Calculated properties

formula  symmetry  case  method  remark  result
alpha-aluminium oxide  -  pair made of a lanthanum-on-aluminum substitution and an oxygen vacancy, most stable configuration of each charge state  DD-r²SCAN  not checked against measurements  P_min (q = +2, E_F at VBM), lowest principal value of the elastic dipole tensor P_ij (P > 0 for expansion) 13.9 eV; intermediate principal value of the elastic dipole tensor (positive = expansive) for charge state +2, Fermi level at the VBM 19.5 eV; P_1 in the +2 charge state for E_F = E_v (elastic dipole principal values ordered P_1 ≥ P_2 ≥ P_3, positive for dilatation of the crystal) 43.9 eV
4H-silicon carbide  -  pair made of a chlorine-on-carbon substitution and a phosphorus-on-carbon substitution, most stable configuration of each charge state  DFT-HSE06  not checked against measurements  P_min (q = -1, E_F at VBM), lowest principal value of the elastic dipole tensor P_ij (P > 0 for expansion) 35.7 eV; intermediate principal value of the elastic dipole tensor (positive = expansive) for charge state -1, Fermi level at the VBM 37.2 eV; P_1 in the -1 charge state for E_F = E_v (elastic dipole principal values ordered P_1 ≥ P_2 ≥ P_3, positive for dilatation of the crystal) 44.4 eV
monoclinic hafnium dioxide  P2_1/c, no. 14  pair made of a sulfur-on-oxygen substitution and a native oxygen interstitial, most stable configuration of each charge state  DD-r²SCAN  not checked against measurements  P_min (q = -2, E_F at VBM), lowest principal value of the elastic dipole tensor P_ij (P > 0 for expansion) 4.7 eV; intermediate principal value of the elastic dipole tensor (positive = expansive) for charge state -2, Fermi level at the VBM 14.5 eV; P_1 in the -2 charge state for E_F = E_v (elastic dipole principal values ordered P_1 ≥ P_2 ≥ P_3, positive for dilatation of the crystal) 26.2 eV
aluminum nitride  -  pair made of a zinc-on-aluminum substitution and a zinc-on-aluminum substitution, most stable configuration of each charge state  DD-r²SCAN  not checked against measurements  lowest eigenvalue of the elastic dipole tensor in charge state 0 (positive for lattice expansion) 5.9 eV; intermediate eigenvalue of the elastic dipole tensor in charge state 0 (positive for lattice expansion) 14.9 eV; largest principal value of the elastic dipole tensor in charge state 0 (positive for lattice expansion) 15.7 eV
zircon-type hafnium orthosilicate  -  indium interstitial, minimum-energy geometry along the jump path  DFT-PBEsol  a rival form or path lies close; not checked against measurements  P_min (q = +1, E_F at VBM), lowest principal value of the elastic dipole tensor P_ij (P > 0 for expansion) 13.4 eV; intermediate principal value of the elastic dipole tensor (positive = expansive) for charge state +1, Fermi level at the VBM 21.6 eV; P_1 in the +1 charge state for E_F = E_v (elastic dipole principal values ordered P_1 ≥ P_2 ≥ P_3, positive for dilatation of the crystal) 35.7 eV
ordered Hf0.5Zr0.5O2  Pc, no. 7  pair made of an yttrium-on-zirconium substitution and an oxygen vacancy, ordered phase of the alloy, minimum-energy defect configuration at each q  DFT-HSE06  the supercell may bias an open shell's anisotropy; not checked against measurements  P_min (q = +2, E_F at VBM), lowest principal value of the elastic dipole tensor P_ij (P > 0 for expansion) 2.9 eV; intermediate principal value of the elastic dipole tensor (positive = expansive) for charge state +2, Fermi level at the VBM 7.4 eV; P_1 in the +2 charge state for E_F = E_v (elastic dipole principal values ordered P_1 ≥ P_2 ≥ P_3, positive for dilatation of the crystal) 12.7 eV
monoclinic gallia  -  pair made of a beryllium-on-gallium substitution and a hafnium-on-gallium substitution, most stable configuration of each charge state  DD-r²SCAN  the supercell may bias an open shell's anisotropy; not checked against measurements  P_min (q = +1, E_F at VBM), lowest principal value of the elastic dipole tensor P_ij (P > 0 for expansion) 0.8 eV; intermediate principal value of the elastic dipole tensor (positive = expansive) for charge state +1, Fermi level at the VBM 1.3 eV; P_1 in the +1 charge state for E_F = E_v (elastic dipole principal values ordered P_1 ≥ P_2 ≥ P_3, positive for dilatation of the crystal) 5.4 eV
alpha-quartz SiO2  P3221  C on Si's site next to interstitial Na, in its lowest form at each charge  DFT-r2SCAN  the pair may not be bound; the supercell may bias an open shell's anisotropy; not checked against measurements  P_min (q = +2, E_F at VBM), lowest principal value of the elastic dipole tensor P_ij (P > 0 for expansion) -6.2 eV; intermediate principal value of the elastic dipole tensor (positive = expansive) for charge state +2, Fermi level at the VBM -2.4 eV; P_1 in the +2 charge state for E_F = E_v (elastic dipole principal values ordered P_1 ≥ P_2 ≥ P_3, positive for dilatation of the crystal) 8.3 eV
wurtzite GaN  P63mc  Cd on Ga's site next to interstitial Ga, in its lowest form at each charge  DFT-r2SCAN  not checked against measurements  P_min (q = +2, E_F at VBM), lowest principal value of the elastic dipole tensor P_ij (P > 0 for expansion) 25.4 eV; intermediate principal value of the elastic dipole tensor (positive = expansive) for charge state +2, Fermi level at the VBM 26.7 eV; P_1 in the +2 charge state for E_F = E_v (elastic dipole principal values ordered P_1 ≥ P_2 ≥ P_3, positive for dilatation of the crystal) 28.4 eV